Computed values

| Crystal | Symmetry | Case | Functional | Remark | Result |
|---|---|---|---|---|---|
| NiPt(001) | I41/amd | film thickness 3.8 Å | PBEsol+DMFT | - | largest paramagnetic-state d-shell local moment at long times 0.598 Bohr magnetons; largest instantaneous d-electron local moment 1.074 Bohr magnetons; m*/m_band 2.139 |
| ordered In0.5Ga0.5Se | Pmma | nanosheet, layer number N = 1 | HSE06+D3 | - | CBM effective mass 0.17 m_0 |
| F5NaNbORb2 | I4mm | S substituting for F (4-fold site), 1 of 20 replaced | r2SCAN | doubtful: the average over energy may be far from the value at the Fermi level itself, and can even change the other way | density of electronic states g(E) within roughly 0.4 eV on either side of the Fermi level 0.275 states/eV per atom |
| Au4CuGa2(010) | Pbam | film thickness 12.0 Å | HSEsol | - | electron work function 4.78 eV |